Simulation summary

We ran DFT-r2SCAN on Ir (Fm-3m) ([221] tensile deformation with full transverse and shear relaxation) and found that its interatomic distance for the most elongated Ir–Ir neighbor pair under 0% tensile strain is 2.718 Å, its interatomic distance for the most elongated Ir–Ir neighbor pair under 1% tensile strain is 2.742 Å, its interatomic distance for the most elongated Ir–Ir neighbor pair under 2.5% tensile strain is 2.779 Å and its interatomic distance for the most elongated Ir–Ir neighbor pair under 5% tensile strain is 2.844 Å.